crystal; space group; case; expt.; functional; remark; bulk modulus B [GPa]
H2NiO2; P-3m1; -; bulk modulus 88 GPa; rev-vdW-DF2; -; 65
chalcopyrite MgSiAs2; I-42d; -; -; PBEsol; -; 63
trigonal BeMgO2; P3m1; -; -; SevenNet-0 (machine-learned potential); -; 135
tetragonal TaMoC2; P4/mmm; on the lattice of TaNbC2; -; PET-OMat-S (machine-learned potential); -; 259
rhombohedral RuIrSi4; R-3m; -; -; PET-OMat-S (machine-learned potential); doubtful: it relaxed to a cell whose proportions differ from the given one's by over 8%; 174
Cu2Al2S3Se; C2; -; -; PET-MAD-S 1.6+D3(BJ) (machine-learned potential); -; 82
γ-nickel; -; -; bulk modulus 186 GPa (isothermal); r2SCAN; -; 219
rhombohedral Ca6ZnCoTi2O12; R32; -; -; SevenNet-l3i5 (machine-learned potential); -; 110
rock-salt TlBr; Fm-3m; -; TlBr (Pm-3m): bulk modulus 22.46 GPa; PET-OMat-S (machine-learned potential); -; 16
orthorhombic ruthenium diselenide (RuSe2); Pnnm; on the lattice of FeSe2; -; PBE; -; 217
CuZnO2; P3m1; -; -; MACE-MPA-0 (machine-learned potential); -; 128
orthorhombic Ti2NbCN2; Imm2; -; -; PET-OMAD-S (machine-learned potential); -; 259
PbCdS2; R-3m; on the lattice of PbCdSe2; -; PET-OMAD-S (machine-learned potential); -; 41
CaMgS2; P4/mmm; -; -; PET-MAD-S 1.6 (machine-learned potential); -; 67
bct tin; I4/mmm; -; bulk modulus 56.65 GPa (body-centered tetragonal, high-pressure phase, extrapolated to zero pressure, diamond anvil XRD); PBEsol; -; 52
orthorhombic InAl2N2As; Imm2; -; -; PET-OMat-S (machine-learned potential); -; 98